## monoclinic Sc6Ge2AsS3 in C2/m
DFT (r2SCAN) results
first-neighbor distance r(Sc–Ge): 2.66 Å
first-neighbor distance r(Sc–S): 2.68 Å
first-neighbor distance r(Sc–As): 2.69 Å

## rhombohedral Mg6In12Ga in R-3
DFT (r2SCAN) results
first-neighbor distance r(Mg–Ga): 2.97 Å
first-neighbor distance r(Mg–In): 3.02 Å
closest In–In contact distance: 3.05 Å

## Ho2CuB8O16 in Pbam
r²SCAN+U results
first-neighbor distance r(B–O): 1.34 Å
first-neighbor distance r(Cu–O): 1.97 Å
first-neighbor distance r(Ho–O): 2.27 Å

## orthorhombic SrCa7Mg5 in Imm2
DFT (r2SCAN) results
closest Mg–Mg contact distance: 3.29 Å
first-neighbor distance r(Ca–Mg): 3.38 Å
first-neighbor distance r(Sr–Ca): 3.98 Å

## tetragonal RbOsIrP2 in I-4m2
DFT (r2SCAN) results
first-neighbor distance r(Ir–P): 2.33 Å
first-neighbor distance r(Os–P): 2.33 Å
first-neighbor distance r(Rb–P): 3.56 Å

## triclinic C16H20O2 in P-1
r²SCAN+rVV10 results
first-neighbor distance r(C–H): 1.08 Å
first-neighbor distance r(C–O): 1.35 Å
closest C–C contact distance: 1.37 Å

## triclinic V3OF11 in P1
r²SCAN+U+rVV10 results
first-neighbor distance r(V–O): 1.60 Å
first-neighbor distance r(V–F): 1.73 Å

## orthorhombic BaRhIn3 in Cmmm
DFT (r2SCAN) results
first-neighbor distance r(Rh–In): 2.61 Å
first-neighbor distance r(Ba–Rh): 3.47 Å